compound & system & theory & remark & result \\
\hline
gaseous Fe(C6H6)(C4H6) & C4H6: butadiene & ωB97M-V//PBE0-D3(BJ) & - & ground-state spin multiplicity (2S+1) 1 \\
gaseous Rh(OAc)3 & - & ωB97M-V//PBE0-D3(BJ) & - & ground-state spin multiplicity (2S+1) 1 \\
gaseous RhOI2⁺ & rearranged, cation of: diiodooxorhodium & ωB97M-V//ωB97X-D3(BJ) & - & multiplicity of the electronic ground state 3 \\
gaseous RhCl2 & - & ωB97M-V//ωB97X-D3(BJ) & - & ground-state spin multiplicity (2S+1) 4 \\
gaseous LaF2 & - & ωB97M-V//PBE0-D3(BJ) & - & ground-state spin multiplicity (2S+1) 2 \\
gaseous Mn(thd)2 & thd: 2,2,6,6-tetramethyl-3,5-heptanedionato & ωB97M-V//PBE0-D3(BJ) & - & ground-state spin multiplicity (2S+1) 6 \\
gaseous Co(OSi(NH2)3)Cp & - & ωB97M-V//ωB97X-D3(BJ) & a ground state's spin is unsure & ground-state spin multiplicity (2S+1) 4 \\
gaseous ZrF3 & - & ωB97M-V//PBE0-D3(BJ) & - & ground-state spin multiplicity (2S+1) 2 \\
gaseous Si(OMe)⁻ & anion of: methoxosilicon & ωB97M-V//ωB97X-D3(BJ) & - & multiplicity of the electronic ground state 3 \\
gaseous RuEt⁻ & anion of: ethylruthenium & ωB97M-V//ωB97X-D3(BJ) & spin-contaminated & multiplicity of the electronic ground state 3 \\
gaseous [Cu(NEt2)]2 & - & ωB97M-V//PBE0-D3(BJ) & - & ground-state spin multiplicity (2S+1) 1 \\
gaseous Mo(allyl)3⁻ & anion of: tris(allyl)molybdenum & ωB97M-V//ωB97X-D3(BJ) & - & multiplicity of the electronic ground state 1 \\
gaseous GeBr2 & - & ωB97M-V//PBE0-D3(BJ) & - & ground-state spin multiplicity (2S+1) 1 \\
gaseous Co(HCOO)(acac) & acac: acetylacetonate & ωB97M-V//ωB97X-D3(BJ) & - & ground-state spin multiplicity (2S+1) 4 \\
gaseous TiCl(NMe2)2⁺ & cation of: chlorobis(dimethylamido)titanium & ωB97M-V//ωB97X-D3(BJ) & - & multiplicity of the electronic ground state 1 \\
gaseous Ti(OtBu)3⁻ & anion of: tris(tert-butoxo)titanium & ωB97M-V//ωB97X-D3(BJ) & - & multiplicity of the electronic ground state 1 \\